Computed values

## strontium iridium nitride Sr₃IrN₃ (space group P6₃/m)
DFT-r2SCAN results
magnetic moment: 0.13 μ_B/atom

## monoclinic ferric phosphate (space group P2₁/c)
r²SCAN+U results
magnetic moment: 0.00 μ_B/atom

## scandium titanium silicide Sc₂Ti₃Si₄ (space group Pnma)
DFT-r2SCAN results
remark: the magnetic order is undecided
magnetic moment: 0.13 μ_B/atom

## Ca₅(BO₃)₃Br (space group C222₁)
PBE0 results
magnetic moment: 0.00 μ_B/atom

## HfW₇ intermetallic (space group Im-3m)
DFT-r2SCAN results
magnetic moment: 0.00 μ_B/atom

## LiCu2Sn (space group P63/mmc)
DFT-r2SCAN results
magnetic moment: 0.00 μ_B/atom

## CdAlBiTe (space group R3m)
r²SCAN+rVV10 results
magnetic moment: 0.00 μ_B/atom

## Co3Ga2 (space group P4/mmm)
r²SCAN+rVV10 results
remark: the magnetic order is undecided
magnetic moment: 0.48 μ_B/atom

## Ag6SbF12 (space group R-3)
DFT-r2SCAN results
remark: the magnetic order is undecided
magnetic moment: 0.05 μ_B/atom

## Tc2Co3Al (space group Cmmm)
DFT-r2SCAN results
magnetic moment: 1.23 μ_B/atom

## BaRh5P3 (space group Cmcm)
DFT-r2SCAN results
magnetic moment: 0.00 μ_B/atom

## MoPd₈ intermetallic (space group I4/mmm)
DFT-r2SCAN results
magnetic moment: 0.00 μ_B/atom